First-principles data

crystal & space group & system & method & result \\
\hline
Ni2SiGe & Fm-3m & at 12 GPa & SCAN & near-Fermi-level density of states (DOS, window half-width ≈ 0.2 eV) 0.287 states/eV per atom; average band velocity magnitude at EF 7.010 10⁵ m/s \\
BiIn₂Se & P4/mmm, tetragonal & - & GAM & near-Fermi-level density of states (DOS, window half-width ≈ 0.2 eV) 0.468 states/eV per atom; average band velocity magnitude at EF 7.747 10⁵ m/s \\
Mo₂Ti₂WC₅ & R3m, rhombohedral & under biaxial strain of -1.2% in the (0001) plane & DFT (PBEsol) & near-Fermi-level density of states (DOS, window half-width ≈ 0.2 eV) 0.450 states/eV per atom; strain energy 5.226 meV/atom; mean in-plane stress σ∥ (positive = tensile) -6.918 GPa \\
Bi₃Se₄ & R-3m, rhombohedral & +1% uniaxial strain parallel to [0001] & rev-vdW-DF2 & near-Fermi-level density of states (DOS, window half-width ≈ 0.2 eV) 0.423 states/eV per atom; strain energy 0.194 meV/atom; uniaxial stress (tension positive) 0.200 GPa \\